DFT results

Ba3Ho2WO9 (P-3m1) by r2SCAN -> hole mass (in the ab plane) 1.6 m_e, hole mass (along c) 9.4 m_e
Tl3Ca2OsO6 (C2/m) by r²SCAN shifted to the HSE06 gap -> computed onset above band gap 0.17 eV, onset of direct absorption at 10 per μm 1.59 eV, direct absorption at 589 nm 10 per μm, efficiency of an ideal solar cell 0.5 μm thick by direct absorption 26.7 %